DFT results

crystal, symmetry, method, onset of direct absorption at 1 per μm [eV], computed onset above band gap [eV], onset of direct absorption at 10 per μm [eV], direct absorption at 589 nm [per μm], efficiency of an ideal solar cell 0.5 μm thick by direct absorption [%]
strontium calcium tin bromide (SrCa2SnBr8), P2/m, r2SCAN+rVV10 shifted to the HSE06 gap, 3.99, 0.01, 4.18, 0.00, 0.0
AcB3O6, Ibam, r2SCAN shifted to the HSE06 gap, 7.86, 1.18, 8.51, 0.00, 0.0
barium aluminum selenide (BaAl2Se4), P4/nbm, r2SCAN+rVV10 shifted to the HSE06 gap, 4.54, 0.65, 4.85, 0.00, 0.0
Lu2Ti2O7, P21, r2SCAN shifted to the HSE06 gap, 4.83, 0.11, 5.07, 0.00, 0.0